Calculated properties

clean (110) surface of tungsten, (cyclopentadienyl)tris(dimethylamido)hafnium adsorbed on a full inhibitor layer of iodoethane (bound by EtI → C2H4* + I* + ½ H2; 2.7 per nm²), less one molecule per cell,, cell footprint 1.48 nm², gas pressure set to 10 Pa | transition-state theory on optB88-vdW//r2SCAN+rVV10 (remark: not checked against measurements; the inhibitors move aside, over an unknown barrier; the reference layer relaxed to a lower form; with estimated vibrations) | log10 of the fractional coverage of physisorbed or chemisorbed intact molecules in equilibrium with the gas at 250 °C, not counting reactions -7.6
a-SiO2 slab with 4.1 surface OH per nm², pentakis(dimethylamido)tantalum adsorbed on a full inhibitor layer of bis(dimethylamino)dimethylsilane (bound by SiMe2(NMe2)2 + H* → SiC4H12N* + C2H7N; 2.1 per nm²), less one molecule per cell,, cell footprint 1.45 nm², gas pressure set to 10 Pa | transition-state theory on r2SCAN+rVV10 (remark: not checked against measurements; one patch of a glass that a learned potential made; the reference layer relaxed to a lower form; the slab has a lower form; with estimated vibrations) | log10 of the fractional coverage of physisorbed or chemisorbed intact molecules in equilibrium with the gas at 250 °C, not counting reactions -8.5
a-Al2O3 slab with 7.2 surface OH per nm², MoCl5 adsorbed on a full inhibitor layer of benzotriazole (bound by benzotriazole + OH* → C6H4N3* + H2O; 3.6 per nm²), cell footprint 1.11 nm², gas pressure set to 10 Pa | transition-state theory on HSE06-D3(BJ)//r2SCAN+rVV10 (remark: not checked against measurements; one patch of a glass that a learned potential made; the slab has a lower form; with estimated vibrations) | log10 of the fractional coverage of physisorbed or chemisorbed intact molecules in equilibrium with the gas at 400 °C, not counting reactions -7.4
amorphous Si3N4 with surface densities of 4.3 NH2 and 4.3 NH per nm², tricarbonyl(trimethylenemethane)ruthenium adsorbed on a full inhibitor layer of hexafluoroacetylacetone (enol) (bound by Hhfac + NH2* → C5HO2F6* + NH3; 1.7 per nm²), cell footprint 1.16 nm², gas pressure set to 10 Pa | transition-state theory on optB88-vdW//r2SCAN+rVV10 (remark: not checked against measurements; one patch of a glass that a learned potential made; the slab has a lower form; with estimated vibrations) | log10 of the fractional coverage of physisorbed or chemisorbed intact molecules in equilibrium with the gas at 250 °C, not counting reactions -7.9
clean (0001) surface of ruthenium, dichlorobis(cyclopentadienyl)hafnium adsorbed on a full inhibitor layer of aniline (bound by aniline → C6H6N* + ½ H2; 1.9 per nm²), less one molecule per cell,, cell footprint 1.57 nm², gas pressure set to 10 Pa | transition-state theory on r2SCAN+rVV10 (remark: not checked against measurements; with estimated vibrations) | log10 of the fractional coverage of physisorbed or chemisorbed intact molecules in equilibrium with the gas at 250 °C, not counting reactions 0.0
bare Mo(110), bis(ethylbenzene)molybdenum adsorbed on a full inhibitor layer of trimethoxy(propyl)silane (bound by Si(nPr)(OMe)3 → SiC5H13O2* + CH2O* + ½ H2; 2.0 per nm²), less one molecule per cell,, 1.54 nm² cell, gas at 10 Pa | transition-state theory on rev-vdW-DF2//r2SCAN+rVV10 (remark: not checked against measurements; with estimated vibrations) | log10 of the fractional coverage of physisorbed or chemisorbed intact molecules in equilibrium with the gas at 250 °C, not counting reactions -2.3